Calculated properties

Q: What does DFT (PBEsol) give for an atomically thin sheet of ZrSeTe?
A: The density of states N(E) averaged over approximately EF ± 0.2 eV is 0.271 states/eV per atom and the average in-plane Young's modulus of the sheet is 46.26 N/m.